Calculated properties

We ran r²SCAN on Si impurity in TiB2 [#191] (rich limits from the elemental reference phases or the onset of spontaneous vacancy formation, neglecting secondary compound phases) (remark: not checked against measurements; may not be converged with the cell's size; this route is in doubt) and found that its activation energy for interstitial diffusion at equilibrium under Ti-rich conditions, referenced to the most stable site is 10.22 eV and its activation energy for interstitial diffusion at equilibrium under B-rich conditions, referenced to the most stable site is 8.71 eV.

We ran transition-state theory on r2SCAN+rVV10 on the reaction Si-H* + HfI4 → Si-I* + HfHI3 on Si(100)-(2×1) with two H per dimer, one on each dimer atom (in-plane cell area 1.18 nm², pressure of the gas 10 Pa) (remark: this method missed its lab check on sticking probabilities) and found that its Arrhenius activation energy of the reaction from the adsorbed state at 250 °C is 0.98 eV, its log₁₀ of the Arrhenius prefactor for the surface reaction starting from the adsorbed state, in s⁻¹, at 250 °C is 12.1, its decadic logarithm of the rate coefficient in s⁻¹ for reaction out of the adsorbed state at 250 °C is 2.6, its log10 kr (reverse reaction, kr in s⁻¹) at 250 °C is 8.2 and its log10 of the fraction of impinging molecules that react at 250 °C is -11.5.

When 4H-SiC (space group P6₃mc) in which P replaces 6.25% of the Si atoms (3.0×10²¹ cm⁻³) (uncharged dopants in a regular array, each on a quasi-cubic site next to 4 carbon atoms, r2SCAN lattice as before doping, 3m symmetry at the dopant, SOC ignored) is calculated with TASK on r2SCAN geometries (remark: the same calculation in HSE06 missed its lab check; another form is close in energy, and other methods may prefer it), the electron effective mass from the plasma frequency is 0.504 m₀ and the unscreened Drude plasma energy is 2.88 eV.

We ran LAK with a full core hole on r2SCAN geometries on an O atom (neighbours Ga at 1.92 Å (which has 4 O), Zn at 1.99 Å (4 O), In at 2.15 Å (5 O), In at 2.48 Å (6 O); 2.55 Å from the defect) at an O vacancy (charge 0; the missing O was bonded to 2 In, 1 Ga and 1 Zn; nearest metals In at 1.4 Å, Ga at 1.7 Å, Zn at 2.5 Å, In at 2.5 Å and In at 3.7 Å) in amorphous InGaZnO_x (In/Ga/Zn molar ratio 3/1/1) (1 eV line broadening, absolute energy scale set by the measured peak of ZnO) (remark: not checked against measurements; a learned potential made the glass) and found that its cross section at the 1st of 3 maxima in the O K-edge NEXAFS spectrum is 1.16 Mb, its O K-edge XANES peak height (absolute cross section, 2nd of 3 peaks) is 0.77 Mb and its oxygen K-edge X-ray absorption cross section at peak 3 of 3 is 0.44 Mb.

We ran r2SCAN+rVV10 on one H2 molecule in low-density non-crystalline SiO2 (at the limiting aperture of a single model cell, centered 3.24 Å from the closest atom of the undeformed glass, with a nearest contact of 2.95 Å from diffusant H to network O) (remark: the glass is a bond-switching model; the top is approximate, as no saddle converged) and found that its jump length across the barrier is 1.3 Å, its maximum net displacement of a glass atom in the jump over the barrier is 0.0 Å, its Em of that single hop from its higher-energy site (coarser settings) is 0.00 eV and its hopping barrier for that one jump from its deeper minimum, using coarser settings is 0.01 eV.

When substitutional silver in Rh [#225] is calculated with r²SCAN (remark: not checked against measurements), the impurity formation energy of Ag with μ_Ag = E_bulk(Ag) is 1.12 eV.

We ran PW6B95-D3(BJ)//ωB97X-D3(BJ) on the gas-phase reaction Hf(CH3O)3Cp + SiH3OH → Hf(OSiH3)(CH3O)3 + CpH (second reactant: a molecular model of a lone silanol, in its smallest model; surface modeled: silica) (remark: not checked against measurements) and found that its heat of reaction ΔH at 298 K is -12.1 kJ mol⁻¹.

We ran r2SCAN+rVV10 on a C atom (bonded to O, and to Al of the surface) of intact adsorbed CO on amorphous Al2O3 with 7.2 F per nm² (coverage 0.90 per nm²) (remark: one small patch, and a learned potential made the glass; the surface is metastable, as it has a lower form) and found that its bonded C–O distance is 1.12 Å, its adsorbate–substrate bond distance d(C–Al) is 2.22 Å and its vertical position with respect to the top non-H surface atom prior to adsorption is 0.3 Å.